Calculated properties

r2SCAN+D3(BJ)+SOC run on Cu10Hg4AlGa [Cmmm] (remark: doubtful: it includes the strain energy of another functional's geometry) finished: Cu5Hg2Al–Cu5Hg2Ga mixing energy (I4/mmm endmembers as reference) = 0.235 meV/atom